Simulation summary

RhIn3 (space group P42/mnm), p-type transport by r2SCAN with spin–orbit coupling (remark: The undoped crystal's own electrons and holes change the coefficient by 10 μV/K or more up to 10²¹ per cm³ at 300 K, up to 10²¹ at 600 K and up to 10²¹ at 900 K, and the second set's often at heavier doping and lower temperature too. Those values, of which some even have their sign reversed, hang on the overlap, and on giving electrons and holes the same relaxation time. HSE06 gives these bands no gap) → Seebeck coefficient at 300 K (doping 1e+18 per cm³) -2 μV/K, Seebeck coefficient at 300 K (doping 1e+19 per cm³) -2 μV/K, Seebeck coefficient at 300 K (doping 1e+20 per cm³) -3 μV/K, Seebeck coefficient at 300 K (doping 1e+21 per cm³) -8 μV/K
LaYO3 (space group P21/m) by r²SCAN → mean linear thermal expansion (1000 K) 9.9 ppm/K, mean linear thermal expansion (1300 K) 10.0 ppm/K
YAP (YAlO3) by r²SCAN → vibrational free energy (50 K) 75 meV/atom, vibrational free energy (100 K) 75 meV/atom, vibrational free energy (200 K) 69 meV/atom, vibrational free energy (298 K) 56 meV/atom, vibrational free energy (600 K) -16 meV/atom, vibrational free energy (1000 K) -166 meV/atom
Sr2Cu2HfS5 (space group C2/m) by r²SCAN → mean phonon frequency (Sr) 107 cm-1, mean phonon frequency (Cu) 122 cm-1, mean phonon frequency (Hf) 100 cm-1, mean phonon frequency (S) 243 cm-1